Simulation summary

GaAlN2 (space group P3m1), -1% uniaxial strain along [11-20] by PET-MAD-S 1.6 (machine-learned potential) -> volume 10.8 Å^3/atom
WVS₄ (space group P6̄m2) by r2SCAN -> magnetic moment 0.15 μ_B/atom